Calculated properties

At the DFT-r2SCAN level, ZrBeBC (space group No. 164) shows a theoretical band gap E$_{g}$ of 0.0 eV.